Q: What does r2SCAN with HSE06 band edges give for ZrN on ZnSe(001) (remark: this method failed a lab check: a barrier's change between two contacts on one III–V crystal; this method failed a lab check: a barrier's change between two nitrides or other such compounds on Si or Ge)?
A: The Schottky barrier to the conduction band is 0.690 eV and the Schottky barrier to the valence band is 1.60 eV.

Task: estimate the r2SCAN+rVV10 with HSE06 band edges result for SnNb2O6(100) covered by TiAl(101) (remark: this method failed a lab check: a barrier's change between two metals on one substrate).
Answer: Schottky barrier to the conduction band 0.407 eV and Schottky barrier to the valence band 2.07 eV

Q: What does r2SCAN+rVV10 with HSE06 band edges give for 1L-GaTe contacted by Ca2N (remark: the sheet didn't stay whole; this method failed a lab check: a barrier's change between two contacts, against spectra)?
A: The Schottky barrier to the conduction band is 0.602 eV and the Schottky barrier to the valence band is 1.52 eV.

Q: What does r2SCAN+rVV10 with HSE06 band edges give for 1L-MoSi2N4 contacted by ZrSiS (remark: this method failed a lab check: a barrier's change between two contacts, against spectra)?
A: The Schottky barrier to the conduction band is 1.27 eV and the Schottky barrier to the valence band is 1.11 eV.

Q: What does r2SCAN+rVV10 with HSE06 band edges give for hexagonal CdS(0001)A covered by TiB2(0001), fit 3 (remark: this method failed a lab check: a barrier's change between two metals on one substrate)?
A: The Schottky barrier to the conduction band is -0.0470 eV and the Schottky barrier to the valence band is 2.24 eV.

Task: estimate the r2SCAN+rVV10 with HSE06 band edges result for ZnSe(110) covered by TaO2(100) (remark: this method failed a lab check: a barrier's change between two metals on one substrate).
Answer: Schottky barrier to the conduction band 0.930 eV and Schottky barrier to the valence band 1.41 eV

Q: What does r2SCAN+rVV10 with HSE06 band edges give for Fm-3m Rh(111) on P212121 BaSiO3(001) (remark: this method failed a lab check: a barrier's change between two metals on one substrate)?
A: The Schottky barrier to the conduction band is 3.03 eV and the Schottky barrier to the valence band is 3.43 eV.

Task: estimate the r2SCAN with HSE06 band edges result for a film of Nb on InGaP2(001) (remark: this method failed a lab check: a barrier's change between two contacts on one III–V crystal; this method failed a lab check: a barrier's change between two nitrides or other such compounds on Si or Ge).
Answer: Schottky barrier to the conduction band 0.849 eV and Schottky barrier to the valence band 0.885 eV

Q: What does r2SCAN+rVV10 with HSE06 band edges give for Sb2S3(100) covered by Al(100) (remark: this method failed a lab check: a barrier's change between two metals on one substrate)?
A: The Schottky barrier to the conduction band is 0.448 eV and the Schottky barrier to the valence band is 1.34 eV.

Q: What does r2SCAN+rVV10 with HSE06 band edges give for ZnIn2Se4(100) covered by NbP(101) (remark: this method failed a lab check: a barrier's change between two metals on one substrate)?
A: The Schottky barrier to the conduction band is 0.620 eV and the Schottky barrier to the valence band is 1.20 eV.

Task: estimate the r2SCAN+rVV10 with HSE06 band edges result for CuInTe2(110) covered by NdTe(100), fit 2 (remark: this method failed a lab check: a barrier's change between two metals on one substrate; 4f levels left out).
Answer: Schottky barrier to the conduction band 0.0674 eV and Schottky barrier to the valence band 0.764 eV

Q: What does r2SCAN+rVV10 with HSE06 band edges give for FeSi(110) covered by Au(111), fit 4 (remark: this method failed a lab check: a barrier's change between two metals on one substrate)?
A: The Schottky barrier to the conduction band is 0.792 eV and the Schottky barrier to the valence band is 0.663 eV.

Q: What does r2SCAN+rVV10 with HSE06 band edges give for BaS3(100) covered by Ti2InN(0001) (remark: this method failed a lab check: a barrier's change between two metals on one substrate)?
A: The Schottky barrier to the conduction band is 2.08 eV and the Schottky barrier to the valence band is 0.370 eV.

Q: What does r2SCAN+rVV10 with HSE06 band edges give for Im-3m K(110) on P42/mnm TiO2(110) (remark: this method failed a lab check: a barrier's change between two metals on one substrate)?
A: The Schottky barrier to the conduction band is 0.412 eV and the Schottky barrier to the valence band is 2.96 eV.

Task: estimate the r2SCAN+rVV10 with HSE06 band edges result for LaVO4(001) covered by Nb(110), fit 3 (remark: this method failed a lab check: a barrier's change between two metals on one substrate).
Answer: Schottky barrier to the conduction band 0.874 eV and Schottky barrier to the valence band 4.24 eV

Task: estimate the r2SCAN+rVV10 with HSE06 band edges result for Cu2CdSiS4(110) covered by NbSe2(0001) (remark: this method failed a lab check: a barrier's change between two metals on one substrate).
Answer: Schottky barrier to the conduction band 1.68 eV and Schottky barrier to the valence band 0.673 eV